DFT results

AgF$_{6}$Fr$_{2}$Ga (space group Fm$\bar{3}$m) / r2SCAN / principal component of the electric field gradient at the francium site: 0.00 ×10²¹ V/m² / principal component of the electric field gradient at the silver site: 0.00 ×10²¹ V/m² / principal component of the electric field gradient at the gallium site: 0.00 ×10²¹ V/m² / principal component of the electric field gradient at the fluorine site: 10.9 ×10²¹ V/m² / quadrupole asymmetry parameter for fluorine: 0.00
YOCl (space group R$\bar{3}$m) / r2SCAN+rVV10 / principal component of the electric field gradient at the chlorine site: 0.71 ×10²¹ V/m² / quadrupole asymmetry parameter for chlorine: 0.00 / Cl quadrupolar coupling constant C$_Q$ (absolute value): 1.40 MHz / highest-frequency Cl NQR line: 0.700 MHz
ScCu$_4$Al (space group F$\bar{4}$3m) / r2SCAN / principal component of the electric field gradient at the scandium site: 0.00 ×10²¹ V/m² / principal component of the electric field gradient at the copper site: -5.76 ×10²¹ V/m² / quadrupole asymmetry parameter for copper: 0.00 / Cu quadrupolar coupling constant C$_Q$ (absolute value): 30.6 MHz / highest-frequency Cu NQR line: 15.3 MHz / principal component of the electric field gradient at the aluminum site: 0.00 ×10²¹ V/m²
MgIn8Ga6 (space group R-3) / r2SCAN / principal component of the electric field gradient at the magnesium site: 0.46 ×10²¹ V/m² / quadrupole asymmetry parameter for magnesium: 0.00 / Mg quadrupolar coupling constant C$_Q$ (absolute value): 2.19 MHz / highest-frequency Mg NQR line: 0.658 MHz / principal component of the electric field gradient at the gallium site: 2.22 ×10²¹ V/m² / quadrupole asymmetry parameter for gallium: 0.64
Ni$_2$ZnSi (space group P4/mmm) / r2SCAN / principal component of the electric field gradient at the nickel site: -0.24 ×10²¹ V/m² / quadrupole asymmetry parameter for nickel: 0.00 / Ni quadrupolar coupling constant C$_Q$ (absolute value): 0.960 MHz / highest-frequency Ni NQR line: 0.480 MHz / principal component of the electric field gradient at the zinc site: -0.35 ×10²¹ V/m² / quadrupole asymmetry parameter for zinc: 0.00
CuRhSe2 (space group R-3m) / r2SCAN / principal component of the electric field gradient at the copper site: -8.61 ×10²¹ V/m² / quadrupole asymmetry parameter for copper: 0.00 / Cu quadrupolar coupling constant C$_Q$ (absolute value): 45.8 MHz / highest-frequency Cu NQR line: 22.9 MHz / principal component of the electric field gradient at the rhodium site: 5.06 ×10²¹ V/m² / quadrupole asymmetry parameter for rhodium: 0.00
Na$_3$Sc$_2$PaTe$_6$ (space group C2/m) / r2SCAN+rVV10 / principal component of the electric field gradient at the scandium site: -0.47 ×10²¹ V/m² / quadrupole asymmetry parameter for scandium: 0.17 / Sc quadrupolar coupling constant C$_Q$ (absolute value): 2.50 MHz / highest-frequency Sc NQR line: 0.533 MHz
Sr$_2$MgGa (space group P4/mmm) / r2SCAN / principal component of the electric field gradient at the strontium site: -0.17 ×10²¹ V/m² / quadrupole asymmetry parameter for strontium: 0.00 / Sr quadrupolar coupling constant C$_Q$ (absolute value): 1.24 MHz / highest-frequency Sr NQR line: 0.206 MHz / principal component of the electric field gradient at the magnesium site: 0.21 ×10²¹ V/m² / quadrupole asymmetry parameter for magnesium: 0.00